{"compound": "L12 TiAl3(111) slab", "method": "DFT-PBEsol", "workfunction [eV]": 4.44}
{"compound": "Na2LiPd2", "space_group": "No. 139", "method": "DFT (r2SCAN)", "net spin moment [μB/atom]": 0.00}
{"compound": "KLa2Ti6Bi10", "space_group": "No. 69", "method": "r2SCAN+rVV10", "calculated density [g/cm^3]": 8.64, "E_compound − E_competing phases [meV per atom]": 8, "cohesive energy [eV atom⁻¹]": 3.92, "total DOS at the Fermi energy [per eV per atom]": 0.64}
{"compound": "Th2P2Te", "space_group": "No. 62", "method": "DFT (r2SCAN)", "calculated band gap [eV]": 0.00}
{"compound": "HfIn", "space_group": "No. 63", "method": "DFT-PBEsol", "formation energy from the elements [eV atom⁻¹]": -0.16}
{"compound": "SrZnF4(101) slab", "space_group": "No. 88", "method": "DFT (r2SCAN)", "surface energy per unit area [J/m2]": 0.61}
{"compound": "CaNbO3", "space_group": "P-1", "method": "hybrid DFT (HSE06)", "calculated E_g^dir [eV]": 1.89, "calculated band gap with SOC [eV]": 1.88}
{"compound": "KNaGa2Ti4O12", "space_group": "No. 2", "method": "r2SCAN+rVV10", "formation energy from the elements [eV atom⁻¹]": -2.86}